reaction of Hf(OH)3Cl with H2O to form Hf(OH)4 and HCl in the gas phase by ωB97M-V//ωB97X-D3(BJ) (remark: this method missed its lab check on activation energies; the saddle lies below the separated products) => enthalpy of activation at 298 K (singlet pathway, from separated reactants) 19.5 kJ/mol
gas-phase ligand exchange between Sn(C2H5)Cl3 and Zn(C2H5)2 to form Sn(C2H5)2Cl2 and Zn(C2H5)Cl by PW6B95-D3(BJ)//ωB97X-D3(BJ) (remark: not checked against measurements) => enthalpy of activation at 298 K (singlet pathway, from separated reactants) 11.5 kJ/mol
silylation channel of the gas-phase MoCl4 + Si2Cl6 reaction leading to Mo(SiCl3)Cl3 + SiCl4 by PBE0-D3(BJ)//ωB97X-D3(BJ) (remark: not checked against measurements) => enthalpy barrier at 298 K with respect to the free reactants on the triplet potential energy surface 165.2 kJ/mol
gas-phase ligand exchange between SiF4 and SiH2I2 to form SiF3I and SiH2FI by ωB97M-V//ωB97X-D3(BJ) (remark: not checked against measurements) => enthalpy of activation at 298 K (singlet pathway, from separated reactants) 161.2 kJ/mol